Calculated properties

| Crystal | Space group | Case | Functional | Workfunction [eV] |
|---|---|---|---|---|
| Y<sub>5</sub>CN<sub>4</sub> (11-20) | R-3m | 3.4 Å thick film | DFT-PBEsol | 2.6 |
| Mn<sub>4</sub>GeS<sub>8</sub> (001) | F-43m | 13.9 Å thick film | DFT-r2SCAN | 5.2 |